DFT results

cubic Cs2 H6 Si1 (110) in Fm-3m, 11.8 Å thick; HISS+SOC; valence band maximum below the vacuum level: 5.28 eV
Mo2VO6 in P42/mnm, (001) surface, 4.2 Å film; HISS (remark: doubtful: this k-mesh is coarse for a metal); valence band maximum below the vacuum level: 6.56 eV